Calculated properties

| formula | space group | method | total magnetic moment per atom [Bohr magnetons per atom] |
|---|---|---|---|
| Na2Be2F7 | C2/m, monoclinic | r2SCAN meta-GGA | 0.09 |
| CsNa2NpF6 | R3, rhombohedral | r2SCAN meta-GGA | 0.40 |
| Pb5AuCl12 | C2/m, monoclinic | r²SCAN+rVV10 | 0.00 |
| Ba3PtGa3 | C2/m | r2SCAN meta-GGA | 0.00 |